First-principles data

nickel (100) surface, bare before adsorption, with 16.7 × 10¹⁴ S atoms/cm² adsorbed, in-plane supercell area: 0.96 nm2 by r²SCAN+rVV10 (remark: a rebuilt layer, which a real surface needn't reach; from a provisional projection; its electronic state is in doubt) => mean Ni–Ni back-bond ICOHP before modification (intact bonds, lifted surface Ni bonded to 4 added S) -1.32 eV, modified-surface mean ICOHP for the intact backbonds to Ni at a lifted surface Ni atom that binds 4 of the introduced S atoms -0.61 eV
clean NiAl(110) surface after uptake of 13.0 N atoms/nm², in-plane supercell area: 0.92 nm2 by r²SCAN+rVV10 (remark: a rebuilt layer, which a real surface needn't reach; from a provisional projection) => mean ICOHP of the intact Al–Ni back bonds before modification, for surface Al bonded to 3 N of the added atoms -1.32 eV, mean ICOHP per intact Al–Ni back bond in the modified surface, surface Al carrying 3 added N -0.81 eV